1. Sc<sub>5</sub>Rh<sub>4</sub>Sn intermetallic (P4/mmm), neutral antisite rhodium on the tin sublattice, 40-atom cell: DFT-r2SCAN average DOS within approximately ±0.4 eV of the Fermi level 0.408 states/eV per atom
2. Sc<sub>3</sub>Ga<sub>2</sub>N<sub>5</sub> (scandium gallium nitride) (Immm), (010) face, 4.4 Å film: r2SCAN+D3(BJ) CBM depth below vacuum 2.54 eV
3. LiAgPb<sub>2</sub>Cl<sub>6</sub> (lithium silver lead chloride) (R3), sulfur atom occupying a chlorine lattice site (site 2 of 2), 1 in 18: PBEsol+SOC total magnetization of the cell 0.999 μB, largest local spin magnetic moment μ<sub>spin</sub> 0.258 μB, maximum absolute m<sub>orb</sub> over all atomic sites 0.043 μB
4. NbNiSi (niobium nickel silicide) (P4/nmm), (100) face, 7.1 Å film: DFT (LDA) WF 4.58 eV
5. Mg<sub>2</sub>HgZn<sub>3</sub>Te<sub>6</sub> (magnesium mercury zinc telluride) (P3m1), neutral antisite zinc on the magnesium sublattice (site 2 of 2), 36-atom cell, from the pure elements: PBEsol+D3(BJ) (remark: doubtful: it includes the strain energy of another functional's geometry) E<sub>form</sub> 1.02 eV
6. I6 Li2 Te1, antimony atom occupying a tellurium lattice site in a sheet, 1 in 7: DFT-PBEsol substitutional energy -0.15 eV
7. Ba2SrMnS6 (Fm-3m): OFR2 (remark: doubtful: it includes the strain energy of another functional's geometry) ΔH<sub>f</sub> -1.40 eV/atom
8. Br6 Cs2 U1 (111) surface (Fm-3m), film 19.1 angstroms in thickness: DFT-HSE06 magnetic moment 0.22 μB/atom
9. Br1 Cl5 Cs2 K1 Mo1 (I4mm): optPBE-vdW largest local spin magnetic moment μ<sub>spin</sub> 2.440 μB, enthalpy of mixing ΔH<sub>mix</sub> from the Fm-3m end members Cs<sub>2</sub>KMoBr<sub>6</sub> and Cs<sub>2</sub>KMoCl<sub>6</sub> 2.104 meV atom⁻¹
10. MgCuZn2Se4 (I-42m): PET-OMat-S (machine-learned potential) lowest optical phonon frequency at Γ (imaginary shown as negative) 69.56 1/cm
11. Ag<sub>2</sub>CuSn intermetallic (Pmmn), (100) face, 6.9 Å film: DFT-r2SCAN (remark: doubtful) average DOS within approximately ±0.2 eV of the Fermi level 0.308 states/eV per atom
12. Y<sub>2</sub>ZnGa<sub>3</sub> intermetallic (P3m1), neutral gallium vacancy (site 1 of 3), 24-atom cell, from the pure elements: DFT-r2SCAN E<sub>form</sub> 1.51 eV